Si(111) with one Cl bonded to every outermost Si atom, etch step Cl(g) → Cl (on the site's own Si), with the surface's Si-Si and Si-Si (the named bond) parted, and Si-Cl formed (the first reaction of Cl• near the Si-Si back bond of (*Si)2SiCl2; once the site has reacted with 1 Cl2), 1.15 nm² supercell by HSE06-D3(BJ)//r2SCAN+rVV10 (remark: not checked against measurements; an adsorbed atom starts beneath the surface; includes the strain of a crowded layer; its electronic state is in doubt; without the halogen atom's spin-orbit coupling) -> reaction energy (from the separated reactants to the product) -2.28 eV
decomposition CH2CH* → CH2* + CH* on MoSi2(110) (tetragonal, Mo/Si-terminated) by RPBE//rev-vdW-DF2 (remark: not checked against measurements) -> reaction energy (each species adsorbed separately) -0.51 eV
COOH* → CO* + OH* on Al-terminated NiAl(100) by rev-vdW-DF2 (remark: not checked against measurements) -> reaction energy (each species adsorbed separately) -1.33 eV
surface dissociation step SiH2SiH2(ad) → 2 SiH2(ad) on Ti5Si3(0001), Si/Ti termination by r2SCAN+rVV10//rev-vdW-DF2 (remark: not checked against measurements; run without spin, with rev-vdW-DF2's change with spin added; the program warned about an electronic state) -> reaction energy (each species adsorbed separately) -0.52 eV
reaction Zr(cyclo[C(CH3)CHCCHCH])(MeCp)* → Zr(MeCp)* + cyclo[C(CH3)CHCCHCH]* on Al-terminated D023-ZrAl3(110) by rev-vdW-DF2 (remark: this method puts whole depositions too far uphill; an adsorbate's ring lies on the surface, and has nearly left its metal) -> reaction energy (each species adsorbed separately) 0.24 eV
otherwise clean GaSb(110), reaction PH2* + H* → PH* + H2(g) (elimination from an adsorbed fragment; the group's H leaves with the other site's H) at two bonded surface atoms (Ga-PH2 and Sb-H), 1.58 nm² cell by r2SCAN+rVV10 (remark: not checked against measurements) -> reaction energy (to the separated products) 0.47 eV, reaction energy (to the adsorbed products, before desorption) 0.40 eV, desorption energy of the gaseous product 0.07 eV
surface reaction CH2CHCH_ads → CH2CH_ads + CH_ads at the N/Ti-terminated (100) surface of TiN by RPBE//rev-vdW-DF2 (remark: not checked against measurements) -> reaction energy (each species adsorbed separately) 1.26 eV
reaction SiH3Cl* → SiH3* + Cl* on Si-terminated Mo3Si(110) precovered with 3.0 CO per nm², supercell area of 1.35 nm² by optB88-vdW//rev-vdW-DF2 (remark: not checked against measurements) -> reaction energy (each species adsorbed separately) 0.06 eV
reaction C5H6* → C5H5* + H* on the Cu(111) surface by rev-vdW-DF2 (remark: not checked against measurements) -> reaction energy (each species adsorbed separately) -0.39 eV
hydroxylated m-HfO2(-111) (2.3 terminal OH nm⁻², 2.3 bridging OH nm⁻²), reaction O-H* + CoCp2 → O-Co(C5H5)* + CpH (first ligand exchange), 1.31 nm² supercell by r2SCAN+rVV10 (remark: not checked against measurements; its electronic state is in doubt) -> reaction energy (from the separated reactants to the separated products) 0.09 eV, desorption energy of the gaseous product 0.24 eV
non-crystalline Hf2Si2O5N2, reaction Hf-O + HCl → Hf-Cl + H-O of one molecule with one Hf-O bond, averaged over 3 representative bonds by r2SCAN on r2SCAN+rVV10 geometries (remark: the same calculation in r2SCAN+rVV10 missed its lab check on reaction energies; a learned potential made the glass; the search is unsure in glasses with a metal; many such bonds gave no path; at some sites the attacked bond doesn't fully break; at some sites it includes a lasting rearrangement of the glass) -> reaction energy (from the free gas and the empty glass, negative if favourable) 0.48 eV
surface reaction H2(ads) + Cl(ads) → HCl(ads) + H(ads) on Mo(321) bearing 7.2 preadsorbed Cl per nm², supercell area of 1.11 nm² by r2SCAN+rVV10//rev-vdW-DF2 (remark: not checked against measurements) -> reaction energy (each species adsorbed separately) 1.18 eV
5-coordinate surface site on α-AlF3(01-12), ligand transfer F* + SiCl4 → Cl* + SiFCl3, which hands Cl to a top Al atom (originally bonded to 5 F), 1.92 nm² supercell by r2SCAN+rVV10 (remark: not checked against measurements; the ligand ends on another atom) -> reaction energy (from the most strongly bound state found to the separated products) 1.18 eV
fivefold-coordinated site on GaF3(01-12), ligand transfer F* + SiCl4 → Cl* + SiFCl3, which hands Cl to a top Ga atom (originally bonded to 5 F; already with 2 Cl in place of as many F), 2.01 nm² supercell by rev-vdW-DF2//r2SCAN+rVV10 (remark: not checked against measurements; other bonds change too; the ligand ends on another atom) -> reaction energy (from the separated reactants to the separated products) -0.78 eV, desorption energy of the gaseous product -0.01 eV
the reaction CHOH* → HCO* + H* on Al/Cu-terminated η2-CuAl(001) (axes b < c < a) by optB88-vdW//rev-vdW-DF2 (remark: not checked against measurements) -> reaction energy (each species adsorbed separately) -0.62 eV
CH3N(C)CH2CNC* dissociation to CH3N(C)CHCNC* + H* at the (0001) surface of cobalt by rev-vdW-DF2 (remark: not checked against measurements) -> reaction energy (each species adsorbed separately) -0.19 eV
AlH3(N(CH3)3)* → AlH2(N(CH3)3)* + H* on Al/Ru-terminated RuAl(110) by RPBE//rev-vdW-DF2 (remark: this method puts whole depositions too far uphill) -> reaction energy (each species adsorbed separately) -0.31 eV
reaction Al(N(CH3)2)(EtCp)* → Al(EtCp)* + N(CH3)2* on Al-terminated Ni2Al3(10-11) by rev-vdW-DF2 (remark: this method puts whole depositions too far uphill) -> reaction energy (each species adsorbed separately) -0.05 eV
amorphous CaMgSi2O6, reaction Si-O + HF → Si-F + H-O of one molecule with one Si-O bond, at one 1.65 Å bond picked as typical, with the attacked Si bonded to 4 O, and the leaving O to 2 Si at an angle of 121° to the bond by r2SCAN on r2SCAN+rVV10 geometries (remark: the same calculation in r2SCAN+rVV10 missed its lab check on reaction energies; a learned potential made the glass; other bonds change too; the search is unsure in glasses with a metal) -> reaction energy (from the free gas and the empty glass, negative if favourable) 0.36 eV
Ru(10-10) with its terrace covered by 1.1 Cl per nm², etch step *RuCl2 + *Cl → RuCl3(g) (the Ru is an adatom, and takes Cl from the terrace), 0.92 nm² supercell by rev-vdW-DF2//r2SCAN+rVV10 (remark: not checked against measurements; its electronic state is in doubt; r2SCAN+rVV10's magnetism here may be an artefact) -> reaction energy (to the adsorbed products, before desorption) 0.42 eV
non-crystalline La2Hf2O7, reaction Hf-O + HF → Hf-F + H-O of one molecule with one Hf-O bond, minimum encountered when sampling such bonds by r2SCAN+rVV10 (remark: this method missed its lab check on reaction energies; a learned potential made the glass; the search is unsure in glasses with a metal; may be too high, as the bonds picked for it gave no value; the attacked bond doesn't fully break) -> reaction energy (from the free gas and the empty glass, negative if favourable) -1.66 eV
hydroxylated rutile SnO2(110) at terminal and bridging OH coverages of 4.7 and 4.7 per nm², reaction O-H* + InMe2(dmp) → O-InMe(dmp)* + CH4 (first ligand exchange; dmp = 3-dimethylaminopropyl), 1.29 nm² supercell by RPBE//r2SCAN+rVV10 (remark: not checked against measurements; other bonds change too; sensitive to the slab's thickness) -> reaction energy (from the separated reactants to the separated products) -0.69 eV, reaction energy (from the separated reactants to the adsorbed products, before desorption) -0.62 eV, desorption energy of the gaseous product -0.07 eV
surface reaction H2O2* → OOH* + H* on the (111) face of rhodium at an initial methylcyclopentadienyl (MeCp) coverage of 1.9 nm⁻², supercell area of 1.57 nm² by r2SCAN+rVV10//rev-vdW-DF2 (remark: not checked against measurements; an adsorbed state may be short-lived; the slab's lower magnetic state isn't used) -> reaction energy (each species adsorbed separately) -0.43 eV
otherwise H-passivated 3C-SiC(001)-2×1, reaction CH3* + H* → CH4(g) (recombinative desorption) at the two atoms of one dimer (Si-CH3 and Si-H), 1.52 nm² supercell by rev-vdW-DF2//r2SCAN+rVV10 (remark: not checked against measurements; other bonds change too) -> reaction energy (to the separated products) 2.52 eV, reaction energy (to the adsorbed products, before desorption) 2.35 eV, desorption energy of the gaseous product 0.16 eV
BHF* dissociation to BH* + F* at the (100) surface of iridium by rev-vdW-DF2 (remark: not checked against measurements) -> reaction energy (each species adsorbed separately) -0.05 eV
fluorinated hexagonal wurtzite (P6_3mc) ZnO(10-10) with 11.9 F/nm², ligand transfer F* + B(NMe2)3 → NMe2* + BF(NMe2)2, which hands NMe2 to a top Zn atom (originally bonded to 4 F and 1 O), 1.34 nm² supercell by r2SCAN+rVV10 (remark: not checked against measurements; other bonds change too; the product has a lower form; the surface is metastable, as it has a lower form) -> reaction energy (from the separated reactants to the separated products) 0.08 eV, desorption energy of the gaseous product 1.21 eV
hydrogen-terminated germanium (110) with one Ge-H bond per top-layer atom, etch step (*Ge)GeH3 → *GeH + GeH2(g) (GeH2 leaving; once the site has reacted with 2 H2), cell area 1.36 nm² by HSE06-D3(BJ)//r2SCAN+rVV10 (remark: r2SCAN+rVV10 missed its lab check on desorption; may include the relief of strain in an etched pit) -> reaction energy (to the separated products) 1.76 eV
fragmentation of surface-bound Zr(CH3O)(CH3) into Zr(CH3) and CH3O adsorbates on ZrSi2(021) (Si as the terminating layer, unit cell edges c < a < b) by rev-vdW-DF2 (remark: this method puts whole depositions too far uphill) -> reaction energy (each species adsorbed separately) 0.15 eV
fragmentation SiH3SiHSiH3(a) → SiH3SiH(a) + SiH3(a) on (210)-oriented TiSi with silicon termination (axis convention b < c < a) by r2SCAN+rVV10//rev-vdW-DF2 (remark: not checked against measurements; an adsorbate has partly split) -> reaction energy (each species adsorbed separately) 0.22 eV
OH-terminated α-cristobalite SiO2(101) (4.9 single silanols/nm²), etch step (*CH2)2(*O)SiF + HF(g) + NH3(g) → (*CH2)(*O)SiF2 + *CH3 + NH3(g) (HF breaking the Si-C back bond, with NH3 as the proton's relay; CH2 in place of two of the site's O neighbours), 1.63 nm² supercell by ωB97M-V//r2SCAN+rVV10 (remark: not checked against measurements) -> reaction energy (from the separated reactants to the separated products) -0.97 eV, reaction energy (from the separated reactants to the adsorbed products, before desorption) -1.17 eV, desorption energy of the gaseous product 0.20 eV
SiH2Cl2* → SiH2Cl* + Cl* on NiSi(111) (Ni/Si-terminated) with 1.9 nm⁻² of preadsorbed N,N'-dimethylacetamidinate, 1.54 nm² cell, Me-amd: N,N'-dimethylacetamidinate by r2SCAN+rVV10//rev-vdW-DF2 (remark: not checked against measurements; an adsorbed state may be short-lived; the layer rearranges into a higher form than its reference, and a lower one may exist; the search may have missed a lower arrangement of the layer) -> reaction energy (each species adsorbed separately) -0.97 eV
InN(0001) with adsorbed H, reaction CH3(g) + H* → CH4(g) (abstraction by a radical) at a surface In atom, 3/4 ML H, 1.30 nm² supercell by HSE06-D3(BJ)//r2SCAN+rVV10 (remark: not checked against measurements; its electronic state is in doubt) -> reaction energy (from the separated reactants to the separated products) -2.22 eV, reaction energy (from the separated reactants to the adsorbed products, before desorption) -2.57 eV, desorption energy of the gaseous product 0.34 eV